* Si: the Si(001) surface with 4 O and 1 H added, structure 9b4cf2: PBEsol E − E_start -0.09 eV